Computed values

Task: estimate the PET-OMat-S (machine-learned potential) result for a (100)-oriented surface of orthorhombic TiNiSi (film 12.3 angstroms in thickness).
Answer: γ_surf 2.51 J/m²

Task: estimate the SCAN result for a (100)-oriented surface of LiAlBr4 (space group Cmmm) (film 16.8 angstroms in thickness) (remark: doubtful: it includes the strain energy of another functional's geometry).
Answer: γ_surf 0.47 J/m²